First-principles data

Compound  System  Method  Remark  d_TS(C–N) of the bond formed in the reaction [angstrom]  Lower bound on the imaginary frequency of the transition state [cm⁻¹]
bare cubic TaN(100), distorted  reaction RuCpEt(CO)2 → RuC9H10O2* (in which its C bonds to the surface's N; RuCpEt(CO)2 = dicarbonyl(cyclopentadienyl)(ethyl)ruthenium), lateral cell area: 1.54 nm²  r2SCAN+rVV10  a structure isn't fully relaxed; the ideal slab's distortion is peculiar to this cell  1.77  455